Calculated properties

We ran MS1 on orthorhombic NaLiH2Se2 (Pnn2) and found that its effective mass of electrons is 0.44 m0.
We ran r2SCAN meta-GGA on Mg3ZnBi2Sb2N8 (P1) and found that its effective mass of electrons is 0.62 m0.